DFT results

- trigonal SiGe in P-3m1, #164: M05 calculated band gap 1.68 eV [measured: Si0.5Ge0.5 (alloy, amorphous): optical gap 1.45 eV (film, hydrogenated a-Si,Ge:H, about 50 at.% Ge, glow discharge, Tauc plot)]
- Ba3V2O8 in R-3m: AM05 calculated band gap 3.74 eV [measured: optical gap 4.0 eV (rhombohedral, fundamental absorption boundary, optical absorption)]
- tetragonal Sc4RhIn intermetallic in P4/mmm, #123, lattice fixed to that of Hf4RhIn: HSE06 hybrid DFT calculated band gap 0.00 eV
- YAgSe2 in P3m1: rMGGAC calculated band gap 2.40 eV